## GaAs (gallium(III) arsenide) (F-43m), Cd_Ga substitutional defect at a 30° Shockley partial with Ga core, Burgers vector 1/6⟨112⟩, line along ⟨110⟩, glide plane (111), core structure: glide set, with its core atoms paired along the line, one defect per 16.0 Å of line
HSE06 on r²SCAN geometries results
remark: not checked against measurements; includes the potential of a charged line, which depends on the cell
+1/-1 charge-state transition energy at the dislocation core, referenced to the bulk valence band edge: 0.77 eV